Simulation summary

With ωB97M-V//ωB97X-D3(BJ), we obtain for dissociative electron ionisation of isolated W(O)H2 to WH2⁺ + O + 2e⁻ (cation rearranged) (remark: not checked against measurements) a thermochemical threshold E_th(0 K) of 15.85 eV.
Calculations on tetragonal (P42/nmc) Hf0.5Zr0.5O2 with Ge on 6.25% of the cation sites (stress-free, one quasi-random Hf15Zr15Ge2O64 cell) with HSE06 on r2SCAN+rVV10 geometries (remark: not checked against measurements) yield a ΔE_HOMO relative to the polar Pca2_1 phase, aligned at the anions of -0.08 eV and a CBM relative to the polar Pca21 phase's CBM, anion-aligned of 0.31 eV.
Calculations on a rutile TiO2/SnO2 (001) superlattice (alternating 1 and 3 cation planes, zero stress) with GGA-PBEsol (remark: not checked against measurements) yield an energy with respect to 0.25 rutile TiO2 + 0.75 rutile SnO2 of 70.6 meV per formula unit.
With HSE, we obtain for Co on Hf's site in HfZrO4 (Pc) (net spin 2 μB at charge +1 and 3 μB at charge 0, in a metastable form at charge 0) (remark: the same atoms are lower as another defect; the carrier changes its orbital on the way; a real capture probably passes through an excited state; the host also self-traps holes; such barriers missed their lab check, and real ones can be far lower) a Marcus activation energy for hole capture by the defect in charge state 0 of 0.02 eV.
Calculations on F atom loss from gaseous IF3 to form IF2 with B2GP-PLYP-D3(BJ)//ωB97X-D3(BJ) (remark: not checked against measurements) yield a BDE at 0 K of 2.89 eV.
With ωB97M-V/SMD//B3LYP-D4 with no outer waters, we obtain for aqueous-phase [MoO2(C6H5O2)2] (distorted octahedral, singlet, ligand bound by 2 phenolic O and 2 phenolic OH, protonated at coordinated phenolic O ×2; ligand, in any protonation state: catecholate) an E_HOMO of -8.539 eV, a lowest unoccupied molecular orbital (LUMO) energy (state may be diffuse) of -0.107 eV, a ΔE_solv (continuum model) of -99.1 kJ mol⁻¹ and a dipole moment μ of 12.22 D.
With r2SCAN + spin-orbit coupling + Boltzmann transport with a constant mean free path, we obtain for CaPdSn (Pnma) (r2SCAN structure, axes b < a < c) (remark: not checked against measurements) a transverse orbital magnetoresistance Δρ/ρ at Bλ = 100 T nm (averaged over three axes) of 1.9 %, a transverse orbital magnetoresistance Δρ/ρ at Bλ = 1000 T nm (averaged over three axes) of 38 %, an orbital magnetoresistance with field parallel to current (average of three axes, B times mean free path = 100 T nm) of 0.54 % and an orbital magnetoresistance with field parallel to current (average of three axes, B times mean free path = 1000 T nm) of 12 %.
With GGA-PBEsol, we obtain for perovskite-structured CaTiO3 with 1 vacancy on the Ca sublattice and 1 on the O sublattice per 8 f.u. (minimum-energy configuration among those sampled, fully optimized, P1 symmetry, a ≤ b ≤ c in pseudocubic notation) (remark: not checked against measurements; functionals give different space groups; the cell is polar, so this may be a frozen ferroelectric's response; includes local shifts around the defects) a formal-charge ionic polarization of 18.6 μC/cm2.
With r2SCAN on HSE06 geometries, we obtain for the As_Si-B_Si associate in α-quartz SiO2 (P3221, No. 154) (charge +1, spin 1/2, about C1 symmetry, nucleus: Si with 4 O at 1.60 to 1.65 Å, 3.32 Å from the atom with the most spin) (remark: HSE06, which gave the structure, may spread the hole too far) a net spin within the atom's Voronoi cell of -0.002 electrons.
Calculations on the gas-phase dissociative ionization e⁻ + AsEt2 → AsEt⁺ + C2H5 + 2 e⁻ with CCSD(T)//ωB97X-D3(BJ) (remark: not checked against measurements) yield a thermochemical threshold E_th(0 K) of 10.89 eV.
Calculations on the ionization of [Zn(H2O)6]²⁺ in water to H⁺ and the conjugate base [Zn(OH)(H2O)5]⁺ with ωB97M-V/SMD//B3LYP-D4 with no outer waters and a literature proton hydration energy (remark: this method missed its lab check; the method's mean absolute error on like measurements is 4.1 log units) yield a pKa value at 25 °C of 7.8 and a standard free energy of reaction (ΔG°_r, 25 °C) of 44.6 kJ mol⁻¹.
With r2SCAN+rVV10, we obtain for SiH3(NiPr2) adsorbed on bare Rh(111) (coverage 1.01 per nm², intact) (remark: at best metastable, as a reacted form is lower in r2SCAN+rVV10) a net charge of the adsorbed species by Bader partitioning of 0.01 e and a work function shift upon adsorption of -0.53 eV.